Simulation summary

1. bare W(110), surface W atom (bonded to H and 10 W; 0.1 Å below the adsorbate-free surface's top heavy atom) beside the adsorbed product of the step Ta(NMe2)5 → Ta(NMe2)4* + NMe2*, coverage 0.88 per nm²: RPBE ΔSCF on r2SCAN+rVV10 geometries (remark: its lab check passed, but had no case like this; the product may have lower forms) binding energy of the W 4f7/2 photoemission line (zero at the Fermi level, calibrated using one measured line) 31.05 eV, XPS chemical shift of W 4f7/2 from the substrate component -0.34 eV